Simulation summary

WMn2Ni (P4/mmm, no. 123) / MACE-MPA-0 (machine-learned potential) / formation energy -0.03 eV per atom
Fe2PtAl3 (P4/mmm, no. 123) / PET-OMat-S (machine-learned potential) / elastic constant C44 113.1 GPa / Poisson's ratio (Hill average) 0.283 / longitudinal speed of sound in a polycrystal 5.888 km/s / transverse speed of sound in a polycrystal 3.240 km/s / elastic Debye temperature 461.4 K
NbTiSe4 (Cmmm) / PET-MAD-S 1.6 (machine-learned potential) / formation energy -0.97 eV per atom
GdCoGe3 (Pmn2_1, no. 31) / PET-OMat-S (machine-learned potential) / volume 18.5 Å³ per atom
SnZn2F6 (P-62m) / LDA (remark: doubtful) / hole mass (harmonic mean over directions) 2.401 m_e
Sb2O2Se (Immm, no. 71) / r²SCAN / reflectance at 589 nm 40.78 % / refractive index at 589 nm 4.060 / extinction coefficient at 589 nm 1.349 / refractive index at 193 nm 1.339 / extinction coefficient at 193 nm 1.154
WPd6Ga (P4/mmm, no. 123) / MACE-MPA-0 (machine-learned potential) / shear modulus (Hill average) 78.83 GPa / Young's modulus (Hill average) 206.5 GPa / elastic constant C11 266.5 GPa / elastic constant C12 143.1 GPa / elastic constant C13 141.9 GPa / elastic constant C33 243.0 GPa
Sc4RhNi2Zn (R-3m) / r²SCAN / formation energy -0.60 eV per atom
CaGa2Se2Te2 (Cccm, no. 66), ε_biax = +1.2% in the (001) plane / GGA-PBEsol / computed smallest direct gap 1.032 eV
W3Pt (Pm-3n, no. 223) / r²SCAN / density 19.67 g/cm³ / mean distance to the nearest neighbour 2.581 Å / lattice constant a 5.014 Å / mean distance from the W site to its 14 nearest neighbours 2.913 Å
ordered Hg0.375Mg0.625S0.875Se0.125 (P3m1, no. 156) / GGA-PBEsol (remark: without LO-TO splitting) / highest zone-center phonon 388 cm⁻¹
RbKMoCl4Br2 (C2, no. 5) / HSE / computed band gap 1.29 eV
V4O5 (I4/m, no. 87), using the Ti4O5 cell parameters / r²SCAN / magnetic moment 1.09 μB per atom
V6WPd (I4/mmm, no. 139) / mBEEF / computed band gap 0.00 eV
WAg (Pm-3m), at 3 GPa / MACE-MPA-0 (machine-learned potential) / volume 16.5 Å³ per atom
Sc3Cu2Li (P4/mmm, no. 123) / GGA-PBEsol / elastic constant C33 54.38 GPa / elastic constant C44 38.49 GPa / Poisson's ratio (Hill average) 0.267 / longitudinal speed of sound in a polycrystal 4.789 km/s / transverse speed of sound in a polycrystal 2.698 km/s / elastic Debye temperature 341.4 K